Computed values

PET-OMAD-S (machine-learned potential) run on tetragonal Ba4PBiO (I4mm) (remark: without LO-TO splitting) finished: highest phonon wavenumber at q = 0 (without LO–TO splitting) = 292 cm-1
PBEsol run on tetragonal TaRu2Al (I-4m2) (remark: without LO-TO splitting) finished: highest phonon wavenumber at q = 0 (without LO–TO splitting) = 321 cm-1